Simulation summary

model 3 of the polar SiO2/4H-SiC interfaces, Si atom (bonded to 4 C at 1.85 to 1.90 Å; 3.6 Å from the defect's centre; 5.8 Å into the 4H-SiC from the interface at the Si face (0001) of 4H-SiC) at interstitial H (charge -1; 7.0 Å into the 4H-SiC from the interface at the C face (000-1) of 4H-SiC) in a stack | HSE06 ΔSCF (remark: atoms' shifts narrowly missed their lab check; one small model of the interface; the frozen core made Si's shifts 12% too large in test molecules) | Si 2p core-level shift relative to the mean binding energy inside defect-free 4H-SiC: -0.43 eV